formula & symmetry & case & theory & remark & result \\
\hline
α-Al2O3 & R-3c & N on O's site next to interstitial Cu, charge +1, spin 1/2, about C1 symmetry, nucleus: O with 4 Al at 1.91 to 2.08 Å and 1 Cu at 1.96 Å, 1.96 Å from the atom with the most spin & HSE06 & - & ¹⁷O hyperfine coupling (Axx + Ayy + Azz)/3 -30.7 MHz; ¹⁷O anisotropic HFCC A_aniso (A∥ = A_iso + 2A_aniso) -10.6 MHz; ¹⁷O nuclear quadrupole coupling e²Qq/h 2.19 MHz; EFG asymmetry parameter η 0.51; net unpaired spin inside the atomic Voronoi polyhedron 0.054 electrons; site-projected net spin of s character (PAW sphere) 0.004 electrons \\
hafnium oxide (HfO2) & Pca2_1, No. 29 & Zr_Hf–Sc_Hf, charge 0, spin 1/2, about C1 symmetry, nucleus: O with 3 Hf at 2.02 to 2.21 Å, 2.59 Å from the atom with the most spin & DD-PBE0 on HSE06 geometries & the electron may be partly the host's own & ¹⁷O hyperfine coupling (Axx + Ayy + Azz)/3 -12.2 MHz; ¹⁷O anisotropic HFCC A_aniso (A∥ = A_iso + 2A_aniso) -14.4 MHz; ¹⁷O nuclear quadrupole coupling e²Qq/h 2.04 MHz; net unpaired spin inside the atomic Voronoi polyhedron 0.083 electrons \\